Simulation summary

AlGaSSe2 [Imm2] / optB88-vdW (remark: doubtful: it includes the strain energy of another functional's geometry) / energy relative to the Pmm2 order: 0.215 meV/atom